Q: What does HSE06 + Boltzmann transport with a constant mean free path give for TaOsTe4 [Pmn21] (r2SCAN structure, axes a < b < c) (remark: the same calculation in r2SCAN missed its lab check; without dispersion, so weakly bound layers or chains may lie too far apart; so anisotropic that a polycrystal's value can lie far from the mean)?
A: The low-field ordinary Hall constant at 295 K for a field applied along the a direction (positive if hole-like) is 108 ×10⁻¹⁰ m³/C, the weak-field ordinary Hall coefficient at 295 K with the magnetic field along the b axis is 26.1 ×10⁻¹⁰ m³/C, the initial slope dρ_H/dB of the ordinary Hall resistivity at 295 K for B ∥ c (negative if electron-like) is 18.2 ×10⁻¹⁰ m³/C and the ordinary Hall effect (OHE) coefficient averaged over orientations at 295 K (weak field, negative for electrons) is 50.8 ×10⁻¹⁰ m³/C.

Task: estimate the HSE06 on r²SCAN geometries result for an O atom (bonded to 2 Ga and 1 Zn; 3.93 Å from the defect) at interstitial H (charge +1; as a hydroxyl; nearest metals Ga at 2.4 Å, Zn at 2.5 Å, Zn at 2.6 Å, Ga at 2.8 Å and Zn at 3.1 Å) in a-Ga-Zn-O (cation ratio Ga:Zn = 1:2) (remark: such values missed their lab check; a learned potential made the glass).
Answer: ¹⁷O quadrupole coupling C_Q (eQV_zz/h) 5.12 MHz

Task: estimate the RPBE + defect scattering theory result for W on Al's site in Al3Ti [I4/mmm] (the 2b Al site, D022 structure) (remark: not checked against measurements).
Answer: Δρ$_{0}$,avg/c in the dilute limit 15.1 μΩ cm per at.%

Q: What does DFT (r2SCAN) give for an O atom (bonded to 3 In; 2.34 Å from the defect) at interstitial H (charge +1; as a hydroxyl; nearest metals In at 2.5 Å, In at 2.5 Å, In at 2.6 Å, In at 2.7 Å and In at 2.8 Å) in a-In$_{2}$O$_{3}$ (remark: such values missed their lab check; a learned potential made the glass)?
A: The ¹⁷O quadrupole coupling C_Q (eQV_zz/h) is 4.85 MHz and the EFG asymmetry parameter η is 0.54.